We ran PET-OMAD-S (machine-learned potential) on H3 Mg1 Tl1 in Pm-3m, no. 221 (+2% biaxial strain in the (110) plane) and found that its energy relative to the unstrained cell is 2.303 meV/atom and its mean in-plane stress, positive in tension is 1.459 GPa.